First-principles data

We ran GGA-PBEsol on ScMnPt2 (P4/mmm) (-1.2% biaxial strain in the (001) plane) and found that its N(E) within ~0.2 eV of E<sub>F</sub> is 0.433 states/eV per atom, its average Fermi velocity is 4.220 10⁵ m/s, its spin polarization around the Fermi energy is -81.31 %, its largest on-site spin moment is 3.523 μB, its orbital moment m<sub>orb</sub> of the most strongly magnetic element is 0.041 μB and its average in-plane normal stress (+ tensile, − compressive) is -3.224 GPa.
When Ta<sub>3</sub>VRh<sub>2</sub> (Fmm2, #42) is calculated with DFT-LDA, the N(E) within ~0.2 eV of E<sub>F</sub> is 0.857 states/eV per atom.
We ran GGA-PBEsol on TaNb<sub>2</sub>Si<sub>2</sub> (P4/mbm, #127) ((110) biaxial strain, ε<sub>∥</sub> = +1.6%, ε<sub>⊥</sub> = 0) and found that its N(E) within ~0.2 eV of E<sub>F</sub> is 0.627 states/eV per atom, its strain energy per atom is 10.94 meV per atom and its average in-plane normal stress (+ tensile, − compressive) is 7.245 GPa.
When AgInGa5 (P4/mmm) (+2.4% biaxial strain in the (110) plane, other dimensions held) is calculated with r2SCAN+SOC, the N(E) within ~0.2 eV of E<sub>F</sub> is 0.372 states/eV per atom and the average in-plane normal stress (+ tensile, − compressive) is 1.929 GPa.